First-principles data

N vacancy in the near-interface region of a SiO<sub>2</sub>/Si<sub>3</sub>N<sub>4</sub> heterostructure, site in the amorphous Si<sub>3</sub>N<sub>4</sub> film, 1.1 Å off interface 2, CN = 3 (Si) by TASK (remark: one site in one model; shallow levels aren't counted; the defect moves or rebonds away from this site) -> stable charge with the Fermi level at the VBM of amorphous Si3N4 1 e, stable charge with the Fermi level at the CBM of amorphous Si3N4 -1 e